Computed values

When B at a Σ = 13 (431)[-111] symmetric tilt GB in body-centred cubic Mo (one solute atom per 1.01 nm²) is calculated with r²SCAN (remark: not checked against measurements), the interstitial free-surface segregation energy relative to bulk Mo, solute left where the cleavage places it (negative when bound) is -2.02 eV.